Task: estimate the HSE06+D3(BJ) result for a Se vacancy near the interface of h-BN on monolayer WSe2 (1.6 Å into the monolayer WSe2 from interface 1) (remark: one site in one model; one charge is only metastable; includes a wider rearrangement of the stack; this method missed its lab check).
Answer: (-1/-2) charge transition level above the VBM of monolayer WSe2 1.99 eV